Computed values

Within DFT (r2SCAN), Nb on Ru's site at the top of the slip by [001] on (110) in RuAl (Pm-3m) (remark: this method probably overstates the magnetism) is found to have a magnetic moment of Nb at the site nearest the fault plane of 0.49 μ_B and a m_Nb away from the fault (bulk-like site) of 0.00 μ_B.